Simulation summary

PET-OMat-S (machine-learned potential) predicts that rhombohedral Lu₆WO₁₂ in R-3, No. 148 has a volume per atom of 12.9 A^3/atom.
WC gives rhombohedral Sr₂CuO₂I in R-3m, No. 166 (-2.4% biaxial strain in the (0001) plane) a calculated minimum direct energy gap of 2.657 eV.
EAM (force field) gives monoclinic Cu₈Ti₃ in C2/m, No. 12 a bulk modulus B of 87 GPa.
SevenNet-l3i5 (machine-learned potential) predicts that tetragonal NbRu₅NiAl₅ in I-4m2, No. 119 has a minimum optical phonon frequency ω_min at the Γ point (imaginary modes negative) of 94.67 cm^-1.
PET-OMAD-S (machine-learned potential) gives orthorhombic HfNb₂Pd₁₅Si₃ in Cmmm, No. 65 (-1.6% uniaxial strain along [010]) a volume per atom of 15.0 A^3/atom.
PBE0 gives Sr4PBiSe in I4mm a volume per atom of 37.3 A^3/atom.
r2SCAN gives tetragonal Ca₆SnSiO₂ in P4/mmm, No. 123 (+1.2% biaxial strain in the (110) plane) an energy relative to the unstrained structure of 2.490 meV per atom and a ⟨σ∥⟩ (tension positive) of 1.647 GPa.
LDA predicts that Nb7Si in I4/mmm has a volume per atom of 16.5 A^3/atom.
r2SCAN+D3(BJ) predicts that triclinic C₂₈H₁₄Cl₂N₄ in P-1, No. 2 (+0.75% biaxial strain in the (001) plane) has a first-shell N bond distance (max.) of 1.323 Å and an out-of-plane strain ε⊥ for the (001) orientation of -0.711 %.
PBEsol gives Cu8In2SnPbSb4 in Cmmm (remark: doubtful: it relaxed to a cell whose proportions differ from the given one's by over 8%) a minimum optical phonon frequency ω_min at the Γ point (imaginary modes negative) of -76.19 cm^-1.
r2SCAN predicts that rhombohedral Si₅GeSn₄ in R3m, No. 160 has a lattice constant a of 4.190 Å, a c of 51.22 Å, a crystallographic density Dx of 4.400 g/cm^3 and a mean nearest-neighbour distance of 2.451 Å.
PBEsol gives Na2CdBr4 in Cmmm a conduction-band effective mass of 0.36 m_e.
r2SCAN gives hexagonal Fe₆BSi₂ in P-62m, No. 189 a volume per atom of 10.7 A^3/atom.
MACE-MPA-0 (machine-learned potential) gives orthorhombic Mo₃Rh₄Co in Cmm2, No. 35 a minimum optical phonon frequency ω_min at the Γ point (imaginary modes negative) of 60.54 cm^-1.
r2SCAN+D3(BJ) gives NbSe2 in P63mc (+1% uniaxial strain along [11-20], other dimensions held) a DOS near EF (about ±0.4 eV) of 0.725 states/eV per atom, an energy relative to the unstrained structure of 0.814 meV per atom and a longitudinal stress in uniaxial tension (+) or compression (−) of 1.483 GPa.
r2SCAN predicts that LaAgTiO4 in P4/nmm (at 3 GPa) has a calculated E_gap of 1.95 eV.